{"compound": "zinc-blende AlP", "space_group": "No. 216", "system": "with the lattice vectors of GaP", "method": "DFT-PBE", "mean distance to the nearest neighbour [Å]": 2.383, "mean distance from the Al site to its 4 nearest neighbours [Å]": 2.383}
{"compound": "VTe", "space_group": "Cmcm", "system": "on the lattice of VSe", "method": "DFT-PBEsol", "mean distance to the nearest neighbour [Å]": 2.562, "mean distance from the Te site to its 6 nearest neighbours [Å]": 2.565}
{"compound": "monoclinic Cu3GeO4", "space_group": "No. 12", "system": "with the lattice vectors of Sn3GeO4", "method": "rev-vdW-DF2", "mean distance to the nearest neighbour [Å]": 1.949, "mean distance from the Cu site to its 4 nearest neighbours [Å]": 1.939}
{"compound": "orthorhombic O10Sb2TaV", "space_group": "No. 38", "system": "(010) biaxial strain, ε_∥ = +2.25%, ε_⊥ = 0", "method": "DFT-PBEsol", "mean distance to the nearest neighbour [Å]": 1.854, "shortest distance from Sb to its first shell of neighbours [Å]": 1.903, "longest distance from Sb to its first shell of neighbours [Å]": 2.028}
{"compound": "monoclinic indium gallium arsenide (In2GaAs3)", "space_group": "No. 9", "system": "+1.5% [001]/[010] shear strain", "method": "DFT-PBE", "mean distance to the nearest neighbour [Å]": 2.558, "shortest distance from Ga to its first shell of neighbours [Å]": 2.501, "longest distance from Ga to its first shell of neighbours [Å]": 2.530}
{"compound": "orthorhombic scandium niobium oxide (ScNbO4)", "space_group": "No. 65", "system": "+4.5% [001]/[100] shear strain", "method": "DFT-PBE", "mean distance to the nearest neighbour [Å]": 2.003, "shortest distance from Sc to its first shell of neighbours [Å]": 2.057, "longest distance from Sc to its first shell of neighbours [Å]": 2.169}
{"compound": "orthorhombic W-Rh-Co compound W2Rh3Co3", "space_group": "No. 38", "system": "under uniaxial strain of +3% in the [001] direction, other dimensions fixed", "method": "DFT-PBEsol", "mean distance to the nearest neighbour [Å]": 2.585, "shortest distance from Co to its first shell of neighbours [Å]": 2.559, "longest distance from Co to its first shell of neighbours [Å]": 2.818}
{"compound": "trigonal AlBP2", "space_group": "No. 156", "system": "(0001) biaxial strain, ε_∥ = +2%, ε_⊥ = 0", "method": "DFT-r2SCAN", "mean distance to the nearest neighbour [Å]": 2.119, "shortest distance from B to its first shell of neighbours [Å]": 1.991, "longest distance from B to its first shell of neighbours [Å]": 2.164}
{"compound": "rhombohedral AlGaPSb", "space_group": "No. 160", "system": "with the lattice vectors of GaAlAsSb", "method": "DFT-PBEsol", "mean distance to the nearest neighbour [Å]": 2.487, "mean distance from the P site to its 4 nearest neighbours [Å]": 2.492}
{"compound": "Co6Nb7 mu phase", "system": "(0001) biaxial strain, ε_∥ = +1.5%, ε_⊥ = 0", "method": "DFT-PBE", "mean distance to the nearest neighbour [Å]": 2.565, "shortest distance from Co to its first shell of neighbours [Å]": 2.459, "longest distance from Co to its first shell of neighbours [Å]": 3.048}
{"compound": "HfTiV2O8", "space_group": "P2", "system": "+1.6% biaxial strain in the (001) plane, other dimensions held", "method": "DFT-PBE", "mean distance to the nearest neighbour [Å]": 1.942, "shortest distance from V to its first shell of neighbours [Å]": 1.913, "longest distance from V to its first shell of neighbours [Å]": 2.053}
{"compound": "cobalt chromium chloride (CoCrCl6)", "system": "nanosheet, uniaxial strain of +2% parallel to the shortest primitive vector", "method": "DFT-PBEsol", "mean distance to the nearest neighbour [Å]": 2.243, "height between the outermost atoms [Å]": 2.575, "shortest distance from Cl to its first shell of neighbours [Å]": 2.230, "longest distance from Cl to its first shell of neighbours [Å]": 2.325, "transverse strain in the plane [%]": -0.500}
{"compound": "tetragonal Hg4SSeTe2", "space_group": "No. 123", "system": "with the lattice vectors of Pb4SeSTe2", "method": "DFT-r2SCAN", "mean distance to the nearest neighbour [Å]": 3.164, "mean distance from the Hg site to its 6 nearest neighbours [Å]": 3.166}
{"compound": "orthorhombic Ge3N8Si3", "space_group": "No. 44", "system": "+1.5% [001]/[010] shear strain", "method": "DFT-PBE", "mean distance to the nearest neighbour [Å]": 1.870, "shortest distance from N to its first shell of neighbours [Å]": 1.804, "longest distance from N to its first shell of neighbours [Å]": 2.018}
{"compound": "orthorhombic HNaO", "system": "+3.6% [100]/[010] shear strain", "method": "DFT-PBE", "mean distance to the nearest neighbour [Å]": 1.426, "shortest distance from O to its first shell of neighbours [Å]": 0.973, "longest distance from O to its first shell of neighbours [Å]": 0.973}
{"compound": "WMo2S4TeSe", "system": "sheet, -3% biaxial strain in its plane", "method": "DFT-PBEsol", "mean distance to the nearest neighbour [Å]": 2.420, "height between the outermost atoms [Å]": 3.783, "shortest distance from Mo to its first shell of neighbours [Å]": 2.360, "longest distance from Mo to its first shell of neighbours [Å]": 2.694}
{"compound": "MoSSe", "system": "nanosheet, +1.5% in-plane uniaxial strain perpendicular to the shortest lattice vector, other dimensions fixed", "method": "DFT-PBEsol", "mean distance to the nearest neighbour [Å]": 2.437, "height between the outermost atoms [Å]": 3.207, "shortest distance from Mo to its first shell of neighbours [Å]": 2.399, "longest distance from Mo to its first shell of neighbours [Å]": 2.522}
{"compound": "tetragonal scandium lead bismuth oxide (ScPb2BiO6)", "space_group": "No. 123", "system": "with the lattice vectors of ScPb2NbO6", "method": "DFT-PBEsol", "mean distance to the nearest neighbour [Å]": 2.150, "mean distance from the Bi site to its 6 nearest neighbours [Å]": 2.020}
{"compound": "zirconium tin telluride (ZrSnTe4)", "system": "nanosheet", "method": "DFT-PBE", "mean distance to the nearest neighbour [Å]": 2.927, "height between the outermost atoms [Å]": 3.583, "lattice constant a [Å]": 3.989, "lattice constant b [Å]": 7.265, "mean distance from the Te site to its 3 nearest neighbours [Å]": 2.961}
{"compound": "Se2SnTe2Zr", "system": "nanosheet, ε_biax = +3% in plane", "method": "DFT-PBEsol", "mean distance to the nearest neighbour [Å]": 2.760, "height between the outermost atoms [Å]": 3.318, "shortest distance from Sn to its first shell of neighbours [Å]": 2.783, "longest distance from Sn to its first shell of neighbours [Å]": 2.991}
{"compound": "triclinic copper vanadium oxide (CuV2O6)", "space_group": "No. 2", "system": "(010) biaxial strain, ε_∥ = +1.5%, ε_⊥ = 0", "method": "DFT-PBEsol", "mean distance to the nearest neighbour [Å]": 1.740, "shortest distance from V to its first shell of neighbours [Å]": 1.662, "longest distance from V to its first shell of neighbours [Å]": 1.986}
{"compound": "monoclinic Co-Ag-Cu compound Co2AgCu", "space_group": "No. 10", "system": "(001) biaxial strain, ε_∥ = +2.25%, ε_⊥ = 0", "method": "DFT-PBEsol", "mean distance to the nearest neighbour [Å]": 2.605, "shortest distance from Cu to its first shell of neighbours [Å]": 2.605, "longest distance from Cu to its first shell of neighbours [Å]": 2.649}
{"compound": "orthorhombic barium strontium ruthenium oxide (BaSrRu2O6)", "space_group": "No. 38", "system": "+3% [001]/[010] shear strain", "method": "DFT-PBEsol", "mean distance to the nearest neighbour [Å]": 2.103, "shortest distance from Ba to its first shell of neighbours [Å]": 2.640, "longest distance from Ba to its first shell of neighbours [Å]": 2.739}
{"compound": "CHfSiO6", "space_group": "P1", "system": "+3% biaxial strain in the (100) plane, other dimensions held", "method": "DFT-PBEsol", "mean distance to the nearest neighbour [Å]": 1.530, "shortest distance from C to its first shell of neighbours [Å]": 1.337, "longest distance from C to its first shell of neighbours [Å]": 1.534}
{"compound": "cubic O7SeZn4", "space_group": "No. 216", "system": "with the lattice vectors of Zn4TeO7", "method": "DFT (LDA)", "mean distance to the nearest neighbour [Å]": 1.880, "mean distance from the Se site to its 6 nearest neighbours [Å]": 1.896}
{"compound": "rhombohedral yttrium palladium bismuth antimonide (Y2Pd2BiSb)", "space_group": "No. 160", "system": "with the lattice vectors of Y2Ni2BiSb", "method": "DFT-PBEsol", "mean distance to the nearest neighbour [Å]": 2.716, "mean distance from the Pd site to its 8 nearest neighbours [Å]": 2.741}
{"compound": "α-Ga2O3", "system": "under uniaxial strain of +1.5% in the [1-100] direction, other dimensions fixed", "method": "DFT-PBEsol", "mean distance to the nearest neighbour [Å]": 1.937, "shortest distance from O to its first shell of neighbours [Å]": 1.934, "longest distance from O to its first shell of neighbours [Å]": 2.102}
{"compound": "LuGa2AlS6", "space_group": "R3", "system": "+4.5% biaxial strain in the (0001) plane, other dimensions held", "method": "DFT-PBEsol", "mean distance to the nearest neighbour [Å]": 2.433, "shortest distance from Lu to its first shell of neighbours [Å]": 2.705, "longest distance from Lu to its first shell of neighbours [Å]": 2.705}
{"compound": "NaLiSb2F12", "space_group": "R-3m", "system": "+1.6% biaxial strain in the (10-10) plane, other dimensions held", "method": "DFT-PBE", "mean distance to the nearest neighbour [Å]": 1.956, "shortest distance from Na to its first shell of neighbours [Å]": 2.330, "longest distance from Na to its first shell of neighbours [Å]": 2.343}
{"compound": "trigonal In4S2SeTe", "space_group": "No. 156", "method": "PBE+D3(BJ)", "mean distance to the nearest neighbour [Å]": 2.649, "lattice constant a [Å]": 4.032, "lattice constant c [Å]": 16.64, "mean distance from the In site to its 4 nearest neighbours [Å]": 2.687}
{"compound": "hexagonal hafnium tungsten nitride (HfWN2)", "space_group": "No. 187", "system": "with the lattice vectors of TiWN2", "method": "DFT-PBEsol", "mean distance to the nearest neighbour [Å]": 2.123, "mean distance from the Hf site to its 6 nearest neighbours [Å]": 2.218}
{"compound": "tetragonal Au-Cu-Al compound AuCuAl4", "space_group": "No. 97", "system": "under uniaxial strain of +2% in the [001] direction, other dimensions fixed", "method": "DFT-PBEsol", "mean distance to the nearest neighbour [Å]": 2.638, "shortest distance from Al to its first shell of neighbours [Å]": 2.664, "longest distance from Al to its first shell of neighbours [Å]": 2.680}